compound  case  method  remark  mean differential reaction energy over the range from zero to this coverage [eV]
F/ZrN(100) with 1.2 F atoms nm⁻² adsorbed on the originally clean surface  reaction F(g) → F(surface), 0.84 nm² cell  r2SCAN+rVV10  not checked against measurements  -6.13